Simulation summary

Q: What does LDA+SOC give for Pt3Au [Cmmm]?
A: The DOS near E_F (about ±0.4 eV) is 0.995 states/eV per atom.